{"compound": "zinc-blende GeSi", "space_group": "F-43m", "system": "Pd on Ge's site, ordered model, neutral", "method": "r²SCAN + T-matrix and Boltzmann transport", "remark": "this method missed its lab check; rough, as its electronic state depends on the k-points; the real, disordered material conducts heat much less well; rough, as an atom is too loosely held to be harmonic", "κ_ph (T = 300 K, n_def = 1 × 10¹⁷ cm⁻³) [W/(m·K)]": 124, "κ_L at 300 K with 1 × 10¹⁸ defects/cm³ [W/(m·K)]": 109, "phonon contribution to the thermal conductivity at 300 K with 1 × 10¹⁹ defects per cm³ [W/(m·K)]": 66.8, "κ_latt(300 K) at a defect concentration of 1×10²⁰ cm⁻³ [W/(m·K)]": 21.5}
{"compound": "clean W(110)", "system": "C atom (bonded to 3 H and C) of intact adsorbed MeCHO, θ = 0.88 nm⁻²", "method": "PBEsol ΔSCF on r²SCAN+rVV10 geometries", "remark": "not checked against measurements", "core-level C 1s binding-energy shift (relative to C bonded to 3 H and C in gaseous MeCHO, after adding the adsorbate-free surface's work function) [eV]": -1.81}
{"compound": "slab model of the orthorhombic Pca21 ZrO2 (100) surface (free-standing, 6 cation layers)", "system": "polar axis c, 1×2 cell, bare, doped with 2 N for O and 1 O vacancy per 51 Å² cell, dopants in the outermost cation layer", "method": "r²SCAN+rVV10", "remark": "this method missed its lab check; the doped film is only metastable; the doped film is only metastable with the dopants in the middle", "ΔE_seg referenced to the centre of the slab (negative favours segregation) [eV per N]": -0.332}
{"compound": "Σ37 (610)[001] symmetric tilt grain boundary in fcc Ag", "method": "LAK + Landauer transport", "remark": "the same calculation in r2SCAN missed its lab check", "specific resistance (resistance × area) [fΩ m²]": 0.0781, "mean electron reflectivity [%]": 6.31, "Landauer G/A [×10¹⁵ S/m²]": 0.8088}
{"compound": "gas-phase dissociative electron attachment e⁻ + RuCp(allyl)(CO) → RuCp(allyl)⁻ + CO", "method": "ωB97M-V//ωB97X-D3(BJ)", "remark": "not checked against measurements; far from the other functionals", "thermochemical threshold at 0 K [eV]": 1.28}
{"compound": "MoBr3* → MoBr2* + Br* on Mo(111)", "method": "harmonic transition-state theory on RPBE//rev-vdW-DF2", "remark": "the saddle is mainly another motion than the bond's breaking", "log10(k_f/s⁻¹) at 200 °C": 11.9, "log10(k_f/s⁻¹) at 300 °C": 11.9, "log10(k_f/s⁻¹) at 400 °C": 12.0, "log10(k_rev/s⁻¹) at 300 °C, per site at unit coverages": 7.8}
{"compound": "SiHI(ads) → SiI(ads) + H(ads) on Si-terminated RhSi(011) (MnP type, axes b < a < c)", "method": "harmonic transition-state theory on RPBE//rev-vdW-DF2", "log10(k_f/s⁻¹) at 200 °C": 8.9, "log10(k_f/s⁻¹) at 300 °C": 9.5, "log10(k_f/s⁻¹) at 400 °C": 10.0, "log10(k_rev/s⁻¹) at 300 °C, per site at unit coverages": 8.3}
{"compound": "CH3C(CH)CH3/Ir(111)", "method": "rev-vdW-DF2", "remark": "some starts fell apart, so it may be short-lived", "minimum adsorbate–surface C–Ir distance [Å]": 2.09, "length of the longest C-C bond within the adsorbed species [Å]": 1.53}
{"compound": "clean Ru(0001)", "system": "Cl atom (in Cl3W; bonded to W, and to 2 Ru of the surface) of the adsorbed product of the step WCl4* → WCl3* + Cl* (earlier: WCl5 dissociates at its bond to Cl), θ = 0.99 nm⁻²", "method": "RPBE ΔSCF on r²SCAN+rVV10 geometries", "remark": "not checked against measurements; the product may have lower forms", "Cl 2p3/2 binding energy shift relative to Cl bonded to H in gas-phase HCl (work function of the adsorbate-free surface added) [eV]": -3.46}
{"compound": "amorphous SiO2 surface with an OH density of 4.1 nm⁻²", "system": "reaction O-H* + MoCl5 → O-MoCl4* + HCl at a full inhibitor layer of butyl(dimethylamino)dimethylsilane (bound by SiMe2(nBu)(NMe2) + H* → SiC6H15* + C2H7N; 2.1 per nm²), A = 1.45 nm² per cell", "method": "rev-vdW-DF2//r²SCAN+rVV10", "remark": "not checked against measurements; one patch of a glass that a learned potential made; the slab has a lower form", "reaction energy before product desorption, relative to the separated reactants [eV]": 0.64, "overall reaction energy, separated reactants to separated products [eV]": 0.37}
{"compound": "surface reaction SiHI3_ads → SiI3_ads + H_ads on NiSi(111), Ni/Si termination", "method": "RPBE//rev-vdW-DF2", "remark": "not checked against measurements", "reaction energy E_rxn, non-interacting separate adsorbates [eV]": -1.31}
{"compound": "GaAs", "system": "vacancy–hydrogen complex (V_Ga–H_i), charge -1, spin 1/2, about Cs symmetry, nucleus: As with 4 Ga at 2.45 to 2.49 Å, 4.16 Å from the atom with the most spin, mean of 2 alike", "method": "DD-PBE0 on HSE06 geometries", "remark": "probably depends on the cell's size", "⁷⁵As nuclear quadrupole coupling constant [MHz]": 13.3, "net unpaired spin inside the atomic Voronoi polyhedron [electrons]": 0.039}